DFT results

| Formula | Space group | Functional | Remark | Energy of mixing ΔE_mix (reference states: LiAlPb2O6 and LiAlSn2O6, both in space group R3) [meV per atom] |
|---|---|---|---|---|
| LiAlSnPbO6 | R3 | hybrid DFT (HSE06) | doubtful: it includes the strain energy of another functional's geometry | -4.161 |